Calculated properties

When WNbO2Cl4 (P-1, No. 2) is calculated with r²SCAN+rVV10, the current spin polarization (I_maj − I_min)/(I_maj + I_min) is 0.0 %, the rms Fermi velocity is 5.72 10⁵ m/s, the minimum plasma energy ħω_p over all directions is 0.05 eV, the ρ × λ is 38.4 10⁻¹⁶ Ω m², the resistivity–mean free path product along the most favorable axis is 14.3 10⁻¹⁶ Ω m² and the maximum plasma frequency is 4.67 eV. When SnNa6Sb (P-6m2, No. 187) is calculated with r²SCAN, the current spin polarization (I_maj − I_min)/(I_maj + I_min) is -43 %, the minimum plasma energy ħω_p over all directions is 0.39 eV, the maximum plasma frequency over all directions is 2.21 eV, the ρ × λ is 55.2 10⁻¹⁶ Ω m², the resistivity–mean free path product along the most favorable axis is 37.7 10⁻¹⁶ Ω m² and the highest ρλ among the transport axes is 804.6 10⁻¹⁶ Ω m². When TiNbRe2 (Fm-3m) is calculated with r²SCAN, the current spin polarization (I_maj − I_min)/(I_maj + I_min) is 0.0 %, the minimum plasma energy ħω_p over all directions is 6.77 eV, the maximum plasma frequency over all directions is 6.77 eV, the ρ × λ is 8.5 10⁻¹⁶ Ω m², the resistivity–mean free path product along the most favorable axis is 8.5 10⁻¹⁶ Ω m² and the highest ρλ among the transport axes is 8.5 10⁻¹⁶ Ω m². We ran r²SCAN on shandite Sn2Ni3S2 and found that its current spin polarization (I_maj − I_min)/(I_maj + I_min) is 0.0 %. We ran GGA-PBEsol on NiTiP (Pnma, No. 62) and found that its current spin polarization (I_maj − I_min)/(I_maj + I_min) is 0.0 %. When SrAgGe (P63/mmc) is calculated with r²SCAN+rVV10, the current spin polarization (I_maj − I_min)/(I_maj + I_min) is -21 %, the rms Fermi velocity is 5.85 10⁵ m/s, the minimum plasma energy ħω_p over all directions is 3.14 eV, the ρ × λ is 17.4 10⁻¹⁶ Ω m², the resistivity–mean free path product along the most favorable axis is 15.2 10⁻¹⁶ Ω m² and the highest ρλ among the transport axes is 24.5 10⁻¹⁶ Ω m². We ran r²SCAN on Ga3Rh (P42/mnm, No. 136) and found that its current spin polarization (I_maj − I_min)/(I_maj + I_min) is 0.0 %, its minimum plasma energy ħω_p over all directions is 1.54 eV, its maximum plasma frequency over all directions is 2.26 eV, its ρ × λ is 59.6 10⁻¹⁶ Ω m², its resistivity–mean free path product along the most favorable axis is 39.4 10⁻¹⁶ Ω m² and its highest ρλ among the transport axes is 80.2 10⁻¹⁶ Ω m². When Ti6BP2 (P-62m, No. 189) is calculated with r²SCAN, the current spin polarization (I_maj − I_min)/(I_maj + I_min) is 0.0 %.